formula	symmetry	case	theory	remark	mean electron effective mass [electron masses]
tetragonal Al2PAs	I-42d	-	DFT (r2SCAN)	doubtful	0.32
rhombohedral USOCl2	R3m	-	HSE06+D3(BJ)	-	4.53
orthorhombic Fr2Sb2As	Fmmm	-	DFT (r2SCAN)	doubtful	0.59
TlHF2	C2/m	-	WC	-	0.60
CrAlF6	R-3	-	r2SCAN+rVV10	-	2.64
tetragonal BaCuAs	I4_1md	-	r2SCAN+D3(BJ)+SOC	doubtful: the gap is so narrow that the bands may be inverted	0.10
Pd2GeO6	C2/m	sheet, 3 layers	DFT (PBEsol)	-	1.07
monoclinic BaSrY2F10	C2/m	-	DFT (PBEsol)	-	0.63
Pb6STe2Se3	C2/m	-	DFT (r2SCAN)	doubtful	0.15
rhombohedral Li4SrAs2	R-3m	-	DFT (LDA)	-	0.38
monoclinic CsAuTe2Se	C2/c	-	DFT (PBEsol)	-	0.17
orthorhombic SnGePt2O8	Immm	-	HISS	-	0.33